Calculations on Cs2PtTe2 (Cmmm) with r2SCAN+rVV10 yield a formation energy per atom of -0.98 eV/atom.
With r2SCAN meta-GGA, we obtain for AlCoFe₆ (P4/mmm) a formation energy per atom of -0.14 eV/atom.
With r2SCAN meta-GGA, we obtain for Sn₆PdPr₂ (Cmmm) a formation energy per atom of -0.60 eV/atom.
Calculations on Hf₅C₃Te (P6̄2m) with r2SCAN meta-GGA yield a formation energy per atom of -0.86 eV/atom.